First-principles data

Q: What does HSE06 on r2SCAN geometries give for a Zn atom (bonded to 4 O at 1.87 to 2.14 Å) in amorphous InGaZnO4 of low density (4.75 g/cm³) (defect-free, quenched sample 4) (remark: such values missed their lab check; a learned potential made the glass)?
A: The quadrupole coupling C_Q of ⁶⁷Zn is 35.5 MHz.